DFT results

r2SCAN+rVV10 predicts that ordered Sr0.5Ca0.5Sb2 in Pm has a Sr 4d projected DOS at the Fermi level (states/eV per Sr atom) of 0.067, a Ca 3d projected DOS at the Fermi level (states/eV per Ca atom) of 0.079, a Sb 5s projected DOS at the Fermi level (states/eV per Sb atom) of 0.017 and a Sb 5p projected DOS at the Fermi level (states/eV per Sb atom) of 0.13. r2SCAN+rVV10 gives CaLaNi2 in R3m a Ca 3d projected DOS at the Fermi level (states/eV per Ca atom) of 0.31, a La 5d projected DOS at the Fermi level (states/eV per La atom) of 0.62, a La 4f projected DOS at the Fermi level (states/eV per La atom) of 0.047 and a Ni 3d projected DOS at the Fermi level (states/eV per Ni atom) of 0.67. r2SCAN meta-GGA gives YbMgTl2 in Fm-3m an Yb 5d projected DOS at the Fermi level (states/eV per Yb atom) of 0.16, an Yb 4f projected DOS at the Fermi level (states/eV per Yb atom) of 0.41, a Tl 6s projected DOS at the Fermi level (states/eV per Tl atom) of 0.064 and a Tl 6p projected DOS at the Fermi level (states/eV per Tl atom) of 0.18. r2SCAN meta-GGA gives RuIn2 in P4/mmm a Ru 4d projected DOS at the Fermi level (states/eV per Ru atom) of 0.76, an In 5s projected DOS at the Fermi level (states/eV per In atom) of 0.015 and an In 5p projected DOS at the Fermi level (states/eV per In atom) of 0.21. r2SCAN+rVV10 gives Ba2Ag4SnSb3 in P-4m2 a Ba 5d projected DOS at the Fermi level (states/eV per Ba atom) of 0.24, an Ag 4d projected DOS at the Fermi level (states/eV per Ag atom) of 0.085, a Sn 5s projected DOS at the Fermi level (states/eV per Sn atom) of 0.037, a Sn 5p projected DOS at the Fermi level (states/eV per Sn atom) of 0.55, a Sb 5s projected DOS at the Fermi level (states/eV per Sb atom) of 0.021 and a Sb 5p projected DOS at the Fermi level (states/eV per Sb atom) of 0.48. r2SCAN meta-GGA predicts that Hf2GeSb in P63/mmc has a Hf 5d projected DOS at the Fermi level (states/eV per Hf atom) of 0.87, a Ge 4s projected DOS at the Fermi level (states/eV per Ge atom) of 0.005, a Ge 4p projected DOS at the Fermi level (states/eV per Ge atom) of 0.11, a Sb 5s projected DOS at the Fermi level (states/eV per Sb atom) of 0.007 and a Sb 5p projected DOS at the Fermi level (states/eV per Sb atom) of 0.15. r2SCAN meta-GGA gives Sc2PtSb in Amm2 a Sc 3d projected DOS at the Fermi level (states/eV per Sc atom) of 0.52, a Pt 5d projected DOS at the Fermi level (states/eV per Pt atom) of 0.11, a Sb 5s projected DOS at the Fermi level (states/eV per Sb atom) of 0.004 and a Sb 5p projected DOS at the Fermi level (states/eV per Sb atom) of 0.054. r2SCAN meta-GGA predicts that W3B2 in P4/mbm has a W 5d projected DOS at the Fermi level (states/eV per W atom) of 0.57 and a B 2p projected DOS at the Fermi level (states/eV per B atom) of 0.097.